DFT results

crystal	case	theory	remark	local magnetic moment of Be [Bohr magnetons]	shortest Be–X distance (X = any atom) [Å]
substitutional Be on the Ta site in amorphous Ta4N	mean of the per-site values	DFT (r2SCAN)	a learned potential made the glass	0	1.82